Computed values

* rhombohedral AlF3(01-12)/orthorhombic Ca2Ge(001) heterostructure: r²SCAN+rVV10 with HSE06 band edges band offset VBM(film) − VBM(substrate) -8.04 eV, band offset CBM(film) − CBM(substrate) 2.01 eV
* F-43m CuI(110) on I-42d CdSnP2(110): r²SCAN+rVV10 with HSE06 band edges (remark: not checked against measurements) band offset VBM(film) − VBM(substrate) 0.05 eV, band offset CBM(film) − CBM(substrate) 1.40 eV
* cubic InAs(110)/cubic CsPbF3(110) heterostructure: r²SCAN+rVV10 with HSE06 band edges band offset VBM(film) − VBM(substrate) 1.15 eV
* monoclinic AlGa3N4(010) [wurtzite (11-20)]/cubic LaAlO3(100) heterostructure: r²SCAN+rVV10 with HSE06 band edges band offset VBM(film) − VBM(substrate) 1.49 eV, band offset CBM(film) − CBM(substrate) 0.35 eV
* hexagonal MoTe2(0001)/trigonal La2O2Se(0001) heterostructure: r²SCAN+rVV10 with HSE06 band edges band offset VBM(film) − VBM(substrate) -0.18 eV, band offset CBM(film) − CBM(substrate) -2.23 eV
* hexagonal BN(0001)/rhombohedral GeTe(11-20) heterostructure: r²SCAN+rVV10 with HSE06 band edges band offset VBM(film) − VBM(substrate) -2.29 eV, band offset CBM(film) − CBM(substrate) 2.52 eV
* cubic ZnS(110)/tetragonal Si3Ge(112) [diamond structure (110)] heterostructure: HSE06 (remark: not checked against measurements) band offset VBM(film) − VBM(substrate) -1.91 eV, band offset CBM(film) − CBM(substrate) 0.66 eV
* hexagonal BN(0001)/hexagonal CdSe(0001)A heterostructure: r²SCAN+rVV10 with HSE06 band edges band offset VBM(film) − VBM(substrate) -1.48 eV, band offset CBM(film) − CBM(substrate) 2.58 eV
* P-3m1 HfS2(0001) on Fm-3m PbS(111): r²SCAN+rVV10 with HSE06 band edges band offset VBM(film) − VBM(substrate) -1.75 eV
* tetragonal AlInP2(100) [zincblende (110)]/cubic CdS(110) heterostructure: r²SCAN+rVV10 with dielectric-dependent hybrid r²SCAN band edges (remark: not checked against measurements) band offset VBM(film) − VBM(substrate) 1.03 eV, band offset CBM(film) − CBM(substrate) 0.80 eV
* orthorhombic AlInN2(100) [wurtzite (11-20)]/tetragonal LuVO4(110) heterostructure: r²SCAN+rVV10 with HSE06 band edges band offset VBM(film) − VBM(substrate) 2.74 eV, band offset CBM(film) − CBM(substrate) 0.84 eV
* cubic PbSe(100)/tetragonal PdS(001) heterostructure: r²SCAN+rVV10 with HSE06 band edges band offset VBM(film) − VBM(substrate) 0.55 eV
* rhombohedral MgPSe3(0001)/cubic ScPdSb(110) heterostructure: r²SCAN+rVV10 with HSE06 band edges band offset VBM(film) − VBM(substrate) -1.95 eV, band offset CBM(film) − CBM(substrate) 0.65 eV
* tetragonal AlGaAs2(100) [zincblende (110)]/tetragonal Ga2AsP(100) [zincblende (110)] heterostructure: r²SCAN+rVV10 with HSE06 band edges (remark: not checked against measurements) band offset VBM(film) − VBM(substrate) -0.04 eV, band offset CBM(film) − CBM(substrate) -0.05 eV
* cubic In2O3(110)/tetragonal ZrO2(100) heterostructure: r²SCAN+rVV10 with HSE06 band edges band offset VBM(film) − VBM(substrate) -0.08 eV, band offset CBM(film) − CBM(substrate) -3.17 eV
* cubic K2O(110)/monoclinic LaTaO4(100) heterostructure: r²SCAN+rVV10 with HSE06 band edges band offset VBM(film) − VBM(substrate) 2.57 eV, band offset CBM(film) − CBM(substrate) 0.78 eV
* tetragonal HgCdTe2(100) [zincblende (110)]/fluorite-type RaF2(110) heterostructure: r²SCAN+rVV10 with HSE06 band edges band offset VBM(film) − VBM(substrate) 4.35 eV, band offset CBM(film) − CBM(substrate) -3.02 eV
* orthorhombic BiVO4(001)/hexagonal Ba4Ta2O9(0001) heterostructure: r²SCAN+rVV10 with HSE06 band edges band offset VBM(film) − VBM(substrate) -2.50 eV, band offset CBM(film) − CBM(substrate) -4.55 eV
* R-3c Cr2O3(10-11) on Cmc21 Al4CO4(110): r²SCAN+rVV10 with HSE06 band edges band offset VBM(film) − VBM(substrate) -1.19 eV, band offset CBM(film) − CBM(substrate) -1.85 eV
* orthorhombic GeS(100)/hexagonal SrCuAs(0001) heterostructure: r²SCAN+rVV10 with HSE06 band edges band offset VBM(film) − VBM(substrate) -1.59 eV, band offset CBM(film) − CBM(substrate) -0.42 eV
* cubic ErAuSn(110)/tetragonal AlGaAs2(112) [zincblende (110)] heterostructure: r²SCAN+rVV10 with HSE06 band edges (remark: 4f levels left out) band offset VBM(film) − VBM(substrate) 1.07 eV, band offset CBM(film) − CBM(substrate) -0.65 eV
* rhombohedral CuRhO2(10-14)/tetragonal BaS3(100) heterostructure: r²SCAN+rVV10 with HSE06 band edges band offset VBM(film) − VBM(substrate) 0.82 eV, band offset CBM(film) − CBM(substrate) 0.66 eV
* trigonal SrZn2As2(0001)/orthorhombic BiF3(100) heterostructure: r²SCAN+rVV10 with HSE06 band edges band offset VBM(film) − VBM(substrate) 4.33 eV
* trigonal MgI2(0001)/monoclinic VS4(11-1) heterostructure: r²SCAN+rVV10 with HSE06 band edges band offset VBM(film) − VBM(substrate) -1.35 eV, band offset CBM(film) − CBM(substrate) 1.23 eV
* trigonal Rb2PtC2(10-10)/hexagonal BeO(10-10) heterostructure: r²SCAN+rVV10 with HSE06 band edges band offset VBM(film) − VBM(substrate) 6.01 eV, band offset CBM(film) − CBM(substrate) -2.10 eV
* hexagonal CdS(11-20)/tetragonal RuIn3(100) heterostructure: r²SCAN+rVV10 with HSE06 band edges band offset VBM(film) − VBM(substrate) -1.80 eV, band offset CBM(film) − CBM(substrate) -0.16 eV
* hexagonal GdInO3(10-10)/orthorhombic Zn2SnO4(001) [spinel (100)] heterostructure: r²SCAN+rVV10 with HSE06 band edges (remark: 4f levels left out) band offset VBM(film) − VBM(substrate) -0.07 eV, band offset CBM(film) − CBM(substrate) 0.65 eV
* P4/ncc Sr3SiO5(101) on P-3m1 MgAl2C2(10-11): r²SCAN+rVV10 with HSE06 band edges band offset VBM(film) − VBM(substrate) -2.91 eV, band offset CBM(film) − CBM(substrate) 0.18 eV
* tetragonal InGaP2(112) [zincblende (110)]/tetragonal ZnSiAs2(110) heterostructure, coincidence cell 3: HSE06 (remark: not checked against measurements) band offset VBM(film) − VBM(substrate) -0.23 eV, band offset CBM(film) − CBM(substrate) -0.13 eV
* cubic InAs(100)/orthorhombic Sr3As4(110) heterostructure: r²SCAN+rVV10 with HSE06 band edges band offset VBM(film) − VBM(substrate) 0.41 eV, band offset CBM(film) − CBM(substrate) -0.43 eV
* cubic CdTe(110)/tetragonal Si3Ge(112) [diamond structure (110)] heterostructure: r²SCAN+rVV10 with HSE06 band edges band offset VBM(film) − VBM(substrate) -0.81 eV, band offset CBM(film) − CBM(substrate) -0.34 eV
* cubic ZnAl2O4(111)/hexagonal MoSe2(0001) heterostructure: r²SCAN+rVV10 with HSE06 band edges band offset VBM(film) − VBM(substrate) -0.30 eV, band offset CBM(film) − CBM(substrate) 4.34 eV